Computed values

AgAsO₂ in P2₁/m, no. 11 was studied in HSE, where its formation energy equals -0.70 eV/atom. ZrZn3 in P63/mmc was studied in r²SCAN, where its resistivity from phonons at 300 K (in the basal plane) equals 31.80 μΩ cm, its resistivity from phonons at 300 K (along c) equals 35.70 μΩ cm, its electron-phonon coupling constant λ equals 0.467 and its electrons' mean free path at 300 K equals 5.314 nm.